DFT results

r2SCAN+U and HSE06 run on monoclinic BaFe2P4O14 (C2/c) finished: electronic permittivity = 3.07, ionic permittivity = 8.02, refractive index = 1.75, birefringence = 0.029, reflectance below the gap = 0.075, electronic polarisability = 25.7 Å³ per formula unit
r²SCAN run on tetragonal WCaSr2O6 (I4/m) (remark: has imaginary modes) finished: electronic permittivity = 4.02, refractive index = 2.01, birefringence = 0.018, reflectance below the gap = 0.112, electronic polarisability = 16.6 Å³ per formula unit, highest polar longitudinal frequency = 760 cm-1
r²SCAN run on orthorhombic Sr2C3 (Fdd2) finished: electronic permittivity = 6.12, ionic permittivity = 6.87, refractive index = 2.47, birefringence = 0.516, reflectance below the gap = 0.180, electronic polarisability = 14.2 Å³ per formula unit
HSE run on monoclinic V2La5O12 (C2) finished: electronic permittivity = 4.17, refractive index = 2.04, birefringence = 0.164, reflectance below the gap = 0.117, electronic polarisability = 35.1 Å³ per formula unit
r2SCAN and r2SCAN+rVV10 run on triclinic SnAu2F8 (P-1) finished: electronic permittivity = 3.27, ionic permittivity = 3.31, refractive index = 1.81, birefringence = 0.484, reflectance below the gap = 0.083, electronic polarisability = 16.1 Å³ per formula unit
r2SCAN and r2SCAN+rVV10 run on cubic Sc2GeSe4 (Fd-3m) finished: electronic permittivity = 13.2, ionic permittivity = 8.21, refractive index = 3.63, birefringence = 0.000, reflectance below the gap = 0.323, electronic polarisability = 34.1 Å³ per formula unit
r²SCAN run on triclinic CaCO3 (P-1) finished: electronic permittivity = 2.68, ionic permittivity = 5.06, refractive index = 1.64, birefringence = 0.192, reflectance below the gap = 0.058, electronic polarisability = 5.14 Å³ per formula unit; vs experiment: CaCO3 (calcite): refractive index = 1.658 (at 589 nm, one index of a birefringent crystal); CaCO3 (calcite, R-3c): electronic permittivity = 2.182 (along c, extrapolated from visible refractive index, refractive index dispersion), size of the birefringence = 0.172 (at 589 nm)
r²SCAN run on YNbRh2Sb2 (Pmn21) finished: electronic permittivity = 16.8, ionic permittivity = 6.47, refractive index = 4.09, birefringence = 0.032, reflectance below the gap = 0.369, electronic polarisability = 25.5 Å³ per formula unit
r²SCAN run on tetragonal GaBiSr2O6 (I4/m) (remark: has imaginary modes) finished: electronic permittivity = 5.09, refractive index = 2.26, birefringence = 0.006, reflectance below the gap = 0.149, electronic polarisability = 17.9 Å³ per formula unit, highest polar longitudinal frequency = 669 cm-1
HSE run on trigonal CaBPO5 (P3121) finished: electronic permittivity = 2.71, refractive index = 1.65, birefringence = 0.011, reflectance below the gap = 0.060, electronic polarisability = 7.39 Å³ per formula unit
HSE run on RbTmS2 (R-3m) finished: electronic permittivity = 4.35, refractive index = 2.09, birefringence = 0.176, reflectance below the gap = 0.124, electronic polarisability = 13.1 Å³ per formula unit
HSE run on Pd2OF2 (I41/amd) finished: electronic permittivity = 3.42, refractive index = 1.85, birefringence = 0.156, reflectance below the gap = 0.089, electronic polarisability = 10.0 Å³ per formula unit